DFT results

crystal; system; functional; shortest W–H distance [angstrom]; shortest W–F distance [angstrom]
gaseous WH2F4⁺; doublet, rearranged, cation of: tetrafluorodihydridotungsten; ωB97X-D3(BJ); 2.217; 1.796